First-principles data

Formula & Space group & Case & Theory & Remark & Result \\
\hline
Pb$_8$Zr$_6$TaMoO$_{24}$ & R3 & - & HSE06 & - & theoretical energy band gap 1.94 eV \\
Zr$_2$Tc$_2$C$_3$ & C2/m & - & r²SCAN & - & magnetization M 0.00 μB per atom \\
MgS(001) surface & P4 & - & r²SCAN & - & E$_{surf}$ 0.48 J/m^2 \\
Pb$_2$Ta$_2$O$_7$ & Ima2 & - & r²SCAN+rVV10 & - & formation energy -2.54 eV/atom \\
TiRh$_3$Al$_2$ & Cmmm & - & r²SCAN-L & - & mean atomic volume 13.9 A^3/atom \\
ZnSnBiSb & R3m & - & r²SCAN+rVV10 & - & formation energy 0.04 eV/atom \\
C14 Laves phase KAu$_2$ & P6$_3$/mmc & - & r²SCAN & - & rigidity modulus 24 GPa; Young's modulus 64 GPa \\
Rb4Ta5W10N20 & Amm2 & (100) surface & r²SCAN+rVV10 & - & E$_{surf}$ 0.51 J/m^2 \\
Cr$_8$Ni$_3$Zn & C2/m & - & r²SCAN & - & formation energy 0.03 eV/atom \\
Ac$_3$O$_3$(BO$_3$) & Cmc2$_1$ & - & r²SCAN & - & B$_0$ 97 GPa \\
Y$_3$ScTi$_4$O$_{14}$ & C2/c & - & r²SCAN & - & magnetization M 0.00 μB per atom \\
CuAlSi$_2$P$_4$ & I$\bar{4}$ & - & r²SCAN & - & calculated density 3.04 g cm⁻³; ΔE vs. competing phases -9 meV atom⁻¹; atomisation energy per atom 4.20 eV/atom \\
CsMgScSe$_2$S & P2$_1$/m & - & r²SCAN+rVV10 & - & mean atomic volume 28.5 A^3/atom \\
Na2BiSbO6 & Pnn2 & (010) surface & r²SCAN & - & ionization potential (IP) 6.41 eV \\
Lu15In4NbN20 & R3m & (01-15) surface & r²SCAN & - & E$_{surf}$ 1.23 J/m^2 \\
MgAl2SnSb4 & I-4 & - & G0W0@r²SCAN (with r²SCAN's spin-orbit coupling added) & - & theoretical E$_g$^dir (G0W0+SOC) 0.93 eV; theoretical difference between the direct and fundamental band gaps (G0W0+SOC) 0.09 eV \\
MoTcO$_6$(100) surface & Fm$\bar{3}$m & - & r²SCAN & - & r²SCAN ΔE$_{ads}$(H) -0.80 eV \\
Li$_2$SiSe$_3$ & Cmc2$_1$ & - & r²SCAN+rVV10 & - & mean atomic volume 22.8 A^3/atom \\
TiGeSi(010) surface & Cmcm & - & r²SCAN & on (010), next to Ge and Ti & kinetic barrier to dissociative adsorption of H$_2$ gas with the r2SCAN meta-GGA 0.85 eV; r²SCAN transition state energy for dissociative chemisorption of H$_2$ 0.85 eV; r2SCAN final-state (FS) energy of H$_2$ split into neighbouring adsorbates 0.70 eV \\
CsMo$_{30}$Sb$_{12}$P$_{24}$ & Pm & - & r²SCAN+rVV10 & - & elongation of the crystal's equilibrium form 1.02; Wulff shape flatness 9.72; percentage of total facet area from the dominant form in the equilibrium morphology 84 %; weighted surface energy of the Wulff shape 0.40 J/m^2; Wulff crystal sphericity 0.44 \\
Li$_6$Ba$_8$Zn$_2$NF$_{23}$ & I4/mmm & - & r²SCAN & - & calculated density 5.43 g cm⁻³; ΔE vs. competing phases 65 meV atom⁻¹; atomisation energy per atom 4.85 eV/atom \\
Ba$_8$Cu$_6$I$_2$O$_{15}$ & Fm$\bar{3}$m & - & r²SCAN+U & - & rigidity modulus 47 GPa; Young's modulus 121 GPa \\
Sc$_2$ZrO$_5$ & Cmcm & - & HSE06 & - & theoretical energy band gap 6.21 eV \\
KCrO$_3$F & P1 & - & r²SCAN & - & r2SCAN-calculated ε$_{inf}$ 2.52 \\